## Ba3Mg4Cd2As6 (P31m)
HSE results
calculated least direct gap: 1.60 eV